DFT results

C6H6N2O2 (P21/c) | r²SCAN+rVV10 | field gradient Vzz (O): -14.7 ×10²¹ V/m² | field gradient's asymmetry (O): 0.28 | quadrupole coupling size (O): 9.11 MHz | highest NQR line (O): 2.69 MHz | field gradient Vzz (N): -4.36 ×10²¹ V/m² | field gradient's asymmetry (N): 0.50
titanium nickel germanide TiNi₅Ge (P4/mmm) | r2SCAN | field gradient Vzz (Ti): 0.25 ×10²¹ V/m² | field gradient's asymmetry (Ti): 0.00 | quadrupole coupling size (Ti): 1.48 MHz | highest NQR line (Ti): 0.318 MHz | field gradient Vzz (Ge): 1.81 ×10²¹ V/m² | field gradient's asymmetry (Ge): 0.00
radium manganese plutonium oxide Ra₂MnPuO₆ (Fm3̄m) | r²SCAN+U | field gradient Vzz (Ra): 0.58 ×10²¹ V/m² | field gradient's asymmetry (Ra): 0.58 | field gradient Vzz (Mn): -0.41 ×10²¹ V/m² | field gradient's asymmetry (Mn): 0.42 | quadrupole coupling size (Mn): 3.31 MHz | highest NQR line (Mn): 0.960 MHz
Ca2YCu2Al7 (R-3m) | r2SCAN | field gradient Vzz (Ca): -0.47 ×10²¹ V/m² | field gradient's asymmetry (Ca): 0.00 | quadrupole coupling size (Ca): 0.461 MHz | highest NQR line (Ca): 0.099 MHz | field gradient Vzz (Y): 3.76 ×10²¹ V/m² | field gradient's asymmetry (Y): 0.00
rubidium gold indium bromide Rb₂AuInBr₆ (P1) | r²SCAN+rVV10 | field gradient Vzz (In): 7.22 ×10²¹ V/m² | field gradient's asymmetry (In): 0.69 | quadrupole coupling size (In): 135 MHz | highest NQR line (In): 21.6 MHz
BaMnAsO₆ (P312) | r²SCAN+U | field gradient Vzz (O): 7.42 ×10²¹ V/m² | field gradient's asymmetry (O): 0.80 | quadrupole coupling size (O): 4.59 MHz | highest NQR line (O): 1.26 MHz
La7Ru2Ge2 (Imm2) | r2SCAN | field gradient Vzz (Ge): 3.78 ×10²¹ V/m² | field gradient's asymmetry (Ge): 0.70 | quadrupole coupling size (Ge): 17.9 MHz | highest NQR line (Ge): 2.86 MHz
Ca₂AlGeP (P2₁/m) | r2SCAN | field gradient Vzz (Al): 0.59 ×10²¹ V/m² | field gradient's asymmetry (Al): 0.94 | quadrupole coupling size (Al): 2.09 MHz | highest NQR line (Al): 0.558 MHz | field gradient Vzz (Ge): 2.45 ×10²¹ V/m² | field gradient's asymmetry (Ge): 0.73
Cr₄ZnC₂P (P6̄m2) | r2SCAN | field gradient Vzz (Zn): -10.4 ×10²¹ V/m² | field gradient's asymmetry (Zn): 0.00 | quadrupole coupling size (Zn): 30.6 MHz | highest NQR line (Zn): 9.19 MHz | field gradient Vzz (C): 0.39 ×10²¹ V/m² | field gradient's asymmetry (C): 0.00
USeS (Pnma) | r2SCAN | field gradient Vzz (Se): -6.00 ×10²¹ V/m² | field gradient's asymmetry (Se): 0.26 | field gradient Vzz (S): 1.08 ×10²¹ V/m² | field gradient's asymmetry (S): 0.09 | quadrupole coupling size (S): 1.81 MHz | highest NQR line (S): 0.907 MHz
La-Ag-In compound LaAgIn (P6̄m2) | r2SCAN | field gradient Vzz (La): -0.65 ×10²¹ V/m² | field gradient's asymmetry (La): 0.00 | quadrupole coupling size (La): 3.22 MHz | highest NQR line (La): 0.689 MHz | field gradient Vzz (Ag): 18.2 ×10²¹ V/m² | field gradient's asymmetry (Ag): 0.00
Sr-Ag-Ga compound SrAgGa₂ (Cmcm) | r2SCAN | field gradient Vzz (Ga): -4.46 ×10²¹ V/m² | field gradient's asymmetry (Ga): 0.42 | quadrupole coupling size (Ga): 18.5 MHz | highest NQR line (Ga): 9.49 MHz
strontium yttrium iron oxide SrYFe₂O₆ (Pmn2₁) | r²SCAN+U | field gradient Vzz (Fe): -1.47 ×10²¹ V/m² | field gradient's asymmetry (Fe): 0.26
TbVO₂(SeO₃)₂ (P2₁/m) | r2SCAN | field gradient Vzz (V): -7.63 ×10²¹ V/m² | field gradient's asymmetry (V): 0.27 | quadrupole coupling size (V): 9.60 MHz | highest NQR line (V): 2.04 MHz
Zr-Nb-Fe compound Zr₄NbFe₅ (P4/mmm) | r2SCAN | field gradient Vzz (Nb): -2.44 ×10²¹ V/m² | field gradient's asymmetry (Nb): 0.48 | quadrupole coupling size (Nb): 18.9 MHz | highest NQR line (Nb): 3.08 MHz
Y2Ni2Al (Cmmm) | r2SCAN | field gradient Vzz (Y): -2.39 ×10²¹ V/m² | field gradient's asymmetry (Y): 0.52 | field gradient Vzz (Ni): 4.99 ×10²¹ V/m² | field gradient's asymmetry (Ni): 0.92 | quadrupole coupling size (Ni): 19.5 MHz | highest NQR line (Ni): 11.1 MHz
BaAlSi₅O₂N₇ (P1) | r2SCAN | field gradient Vzz (Ba): -5.65 ×10²¹ V/m² | field gradient's asymmetry (Ba): 0.05 | quadrupole coupling size (Ba): 32.3 MHz | highest NQR line (Ba): 16.1 MHz | field gradient Vzz (Al): 0.57 ×10²¹ V/m² | field gradient's asymmetry (Al): 0.86
Ca-Ag-In compound Ca₄Ag₃In (Pmm2) | r2SCAN | field gradient Vzz (In): 10.9 ×10²¹ V/m² | field gradient's asymmetry (In): 0.03 | quadrupole coupling size (In): 204 MHz | highest NQR line (In): 33.9 MHz
Mg-Rh-Cu compound MgRh₂Cu (C2/m) | r2SCAN | field gradient Vzz (Cu): -3.26 ×10²¹ V/m² | field gradient's asymmetry (Cu): 0.74 | quadrupole coupling size (Cu): 17.3 MHz | highest NQR line (Cu): 9.43 MHz
C₂₈H₂₄CoN₆O₈ (P1̄) | r²SCAN+rVV10 | field gradient Vzz (Co): -12.5 ×10²¹ V/m² | field gradient's asymmetry (Co): 0.96 | quadrupole coupling size (Co): 127 MHz | highest NQR line (Co): 24.4 MHz
Sc₅AsP₄ (I4/m) | r2SCAN | field gradient Vzz (As): -1.13 ×10²¹ V/m² | field gradient's asymmetry (As): 0.00 | quadrupole coupling size (As): 8.47 MHz | highest NQR line (As): 4.23 MHz | field gradient Vzz (P): -0.23 ×10²¹ V/m² | field gradient's asymmetry (P): 0.04
lanthanum platinum gallium silicide La₂Pt₄Ga₃Si (P4̄m2) | r2SCAN | field gradient Vzz (La): 3.54 ×10²¹ V/m² | field gradient's asymmetry (La): 0.05 | quadrupole coupling size (La): 17.6 MHz | highest NQR line (La): 3.78 MHz | field gradient Vzz (Si): -1.69 ×10²¹ V/m² | field gradient's asymmetry (Si): 0.00
TlBaAsS4 (P21/m) | r²SCAN+rVV10 | field gradient Vzz (As): 2.86 ×10²¹ V/m² | field gradient's asymmetry (As): 0.68 | quadrupole coupling size (As): 21.5 MHz | highest NQR line (As): 11.6 MHz
Hf₄SiC₂ (Cmcm) | r2SCAN | field gradient Vzz (Si): -1.01 ×10²¹ V/m² | field gradient's asymmetry (Si): 0.54 | field gradient Vzz (C): -0.62 ×10²¹ V/m² | field gradient's asymmetry (C): 0.10
U3Fe4Ge4 (Immm) | r2SCAN | field gradient Vzz (Fe): -4.15 ×10²¹ V/m² | field gradient's asymmetry (Fe): 0.35
SrCdGeSe₄ (Ama2) | r²SCAN+rVV10 | field gradient Vzz (Sr): -2.91 ×10²¹ V/m² | field gradient's asymmetry (Sr): 0.86 | quadrupole coupling size (Sr): 21.4 MHz | highest NQR line (Sr): 3.35 MHz | field gradient Vzz (Cd): -9.55 ×10²¹ V/m² | field gradient's asymmetry (Cd): 0.39
ZrCo4Si2 (P42/mnm) | r2SCAN | field gradient Vzz (Zr): 3.75 ×10²¹ V/m² | field gradient's asymmetry (Zr): 0.08 | quadrupole coupling size (Zr): 15.9 MHz | highest NQR line (Zr): 4.78 MHz | field gradient Vzz (Co): -1.44 ×10²¹ V/m² | field gradient's asymmetry (Co): 0.99
strontium yttrium rhodium antimonide Sr₂YRh₄Sb₃ (P4̄m2) | r2SCAN | field gradient Vzz (Sr): 2.73 ×10²¹ V/m² | field gradient's asymmetry (Sr): 0.12 | quadrupole coupling size (Sr): 20.2 MHz | highest NQR line (Sr): 3.36 MHz | field gradient Vzz (Y): 8.74 ×10²¹ V/m² | field gradient's asymmetry (Y): 0.00
magnesium cobalt rhodium carbide MgCoRh₂C (P4/mmm) | r2SCAN | field gradient Vzz (Mg): -0.50 ×10²¹ V/m² | field gradient's asymmetry (Mg): 0.27 | quadrupole coupling size (Mg): 2.40 MHz | highest NQR line (Mg): 0.710 MHz | field gradient Vzz (Co): -6.37 ×10²¹ V/m² | field gradient's asymmetry (Co): 0.30
V₄CN (P2₁/c) | r2SCAN | field gradient Vzz (C): -0.47 ×10²¹ V/m² | field gradient's asymmetry (C): 0.62 | field gradient Vzz (N): -0.79 ×10²¹ V/m² | field gradient's asymmetry (N): 0.57 | quadrupole coupling size (N): 0.388 MHz | highest NQR line (N): 0.346 MHz
magnesium cadmium selenide MgCd₃Se₄ (P4̄3m) | r²SCAN+rVV10 | field gradient Vzz (Mg): 0.00 ×10²¹ V/m² | field gradient Vzz (Cd): 1.18 ×10²¹ V/m² | field gradient's asymmetry (Cd): 0.00 | field gradient Vzz (Se): -6.15 ×10²¹ V/m² | field gradient's asymmetry (Se): 0.00
lithium barium titanium selenide Li₂BaTiSe₄ (I4̄2m) | r²SCAN+rVV10 | field gradient Vzz (Se): 0.88 ×10²¹ V/m² | field gradient's asymmetry (Se): 0.77